First-principles data

formula; symmetry; system; functional; remark; result
Pd₂Ni₂Ir₄Ge₃Si₅; Pm; -; PET-OMat-S (machine-learned potential); -; formation energy -0.51 eV per atom
SnTiS₄; Cm; isolated sheet, 3-layer stack; LDA; doubtful; density of states within about 0.2 eV of the Fermi level 0.196 states/eV per atom